First-principles data

Q: What does DFT-r2SCAN give for a dilute Zn impurity in FeCo10B3 in Fm-3m, No. 225?
A: The dissolution energy of zinc is 0.14 eV, the enthalpy of solution of Zn at saturation is 0.25 eV and the ΔV per Zn atom is 1.3 Å3.

Task: estimate the DFT-r2SCAN result for a dilute Zn impurity in Ti8N5 in P-4m2, No. 115.
Answer: dissolution energy of zinc 1.77 eV, enthalpy of solution of Zn at saturation 2.11 eV and ΔV per Zn atom -0.2 Å3

Task: estimate the DFT-r2SCAN result for a dilute Zn impurity in alpha-FeSi2.
Answer: dissolution energy of zinc 0.16 eV, enthalpy of solution of Zn at saturation 0.16 eV and ΔV per Zn atom 2.3 Å3

Q: What does DFT-r2SCAN give for a dilute Zn impurity in AlB2-type YSi2?
A: The dissolution energy of zinc is -0.82 eV, the enthalpy of solution of Zn at saturation is -0.39 eV and the ΔV per Zn atom is 0.2 Å3.

Q: What does DFT-r2SCAN give for a dilute Zn solute in Ta2Nb3C4 in C2/m?
A: The dissolution energy of zinc is 2.42 eV, the enthalpy of solution of Zn at saturation is 2.49 eV and the ΔV per Zn atom is 0.4 Å3.

Task: estimate the DFT-PBEsol result for a dilute Zn impurity in HfTa5Mo6 in Immm, No. 71.
Answer: dissolution energy of zinc 0.17 eV, enthalpy of solution of Zn at saturation 0.70 eV and ΔV per Zn atom -0.4 Å3

Q: What does DFT-r2SCAN give for a dilute Zn impurity in TaRu3 in Pm-3m, No. 221?
A: The dissolution energy of zinc is -0.26 eV, the enthalpy of solution of Zn at saturation is 0.40 eV and the ΔV per Zn atom is -0.1 Å3.

Q: What does DFT-r2SCAN give for a dilute Zn impurity in Co2AlSi2 in P-3m1, No. 164?
A: The dissolution energy of zinc is 0.67 eV, the enthalpy of solution of Zn at saturation is 0.67 eV and the ΔV per Zn atom is 0.3 Å3.